Computed values

At the HSE level, AlGa3As3Sb (space group Cm) shows a volume of 24 Å³/atom.
According to r²SCAN, SrCaRuCuZn6 (space group Cm) has a volume of 20 Å³/atom.
At the PET-MAD-S 1.6 (machine-learned potential) level, ordered Mg0.5Hg0.5Se0.25Te0.75 (space group Pm) shows a volume of 33 Å³/atom.
At the GGA-PBEsol level, Co2Ag2CuRu (space group C2/m) shows a volume of 13 Å³/atom.
According to r²SCAN+rVV10, Pt5Ni4Cu (space group P4/mmm) has a volume of 13 Å³/atom.
At the r²SCAN+D3(BJ)-ATM level, Nb4Ru5Zn (space group P4/mmm) shows a volume of 15 Å³/atom.
According to r²SCAN+D3(BJ), HfNAt (space group Pmmn) has a volume of 25 Å³/atom.
At the MACE-MPA-0 (machine-learned potential) level, Hf6VSb2 (space group P-62m) shows a volume of 21 Å³/atom.